Computed values

brushite CaHPO4·2H2O, electron carriers; r2SCAN+SOC; Seebeck coefficient at 900 K (doping 1e+18 per cm³) -549 μV/K; Seebeck coefficient at 900 K (doping 1e+19 per cm³) -352 μV/K; Seebeck coefficient at 900 K (doping 1e+20 per cm³) -168 μV/K
Yb2O2(CN2) [P-3m1]; r2SCAN; highest phonon frequency 2217 cm-1; highest longitudinal phonon frequency at gamma 2217 cm-1; mean phonon frequency 449 cm-1; Debye temperature of the mean phonon frequency 862 K; widest phonon gap 714 cm-1; zero point energy 83.6 meV/atom
AuP [Imma]; r2SCAN; band gap's slope at 300 K (by vibrations at a fixed lattice) -0.53 meV/K; band gap's zero point shift (by vibrations at a fixed lattice) -55 meV; band gap's shift at 300 K (by vibrations at a fixed lattice) -180 meV
Hf2Pt2InSb [I-42d]; r2SCAN+SOC (remark: The undoped crystal's own electrons and holes change the coefficient by 10 μV/K or more up to 10¹⁸ per cm³ at 900 K, and the second set's often at heavier doping and lower temperature too. Those values hang on the gap, and on giving electrons and holes the same relaxation time. HSE06 gives these bands a gap of 1.10 eV); undoped Seebeck coefficient with scattering by density of states (600 K) 199 μV/K; undoped Seebeck coefficient with scattering by density of states (900 K) 94 μV/K
zinc telluride [P6422]; r2SCAN+rVV10; energy of formation -0.39 eV per atom [observed: ZnTe (F-43m): formation enthalpy -0.65 eV/atom (298 K)]
Cs2LiVO4 [Cmc21]; r2SCAN (remark: without LO-TO splitting); top optical phonon 873 cm⁻¹
lithium tellurite [C2/c], electron carriers; HSE06+SOC; Seebeck coefficient at 300 K (doping 1e+18 per cm³) -626 μV/K; Seebeck coefficient at 300 K (doping 1e+19 per cm³) -427 μV/K; Seebeck coefficient at 300 K (doping 1e+20 per cm³) -230 μV/K; Seebeck coefficient at 300 K (doping 1e+21 per cm³) -52 μV/K
Sr3ScIrO6 [R-3c], at 300 K; r2SCAN; frequency below which heat is carried (50%) 77 cm-1; frequency below which heat is carried (90%) 216 cm-1
Ba6ZrS8 [Fm-3m], at 300 K; r2SCAN+rVV10; lattice thermal conductivity 2.7 W/(m K); isotopically pure lattice thermal conductivity 2.7 W/(m K); lattice thermal conductivity in 100 nm grains 1.5 W/(m K); lattice thermal diffusivity 2.2 mm²/s; isochoric heat capacity 1.20 MJ/(m³ K); heat capacity weighted anharmonic linewidth percent of frequency 2.6
La4N2Se3 [C2/c]; r2SCAN and r2SCAN+rVV10; highest polar longitudinal frequency 532 cm-1
RuSi4P4 [P1]; r2SCAN; largest longitudinal e 0.24 C/m²; largest longitudinal d 1.4 pC/N; largest shear d 2.3 pC/N; size of hydrostatic d 1.1 pC/N; largest longitudinal g 9.0 mV m/N; largest thickness coupling k2 0.2 %
Sr7W4O19 [C2/m], electron carriers; r2SCAN+SOC; highest power factor over relaxation time (300 K) 14 ×10¹⁰ W/(m K² s); highest power factor over relaxation time (600 K) 23 ×10¹⁰ W/(m K² s); highest power factor over relaxation time (900 K) 26 ×10¹⁰ W/(m K² s)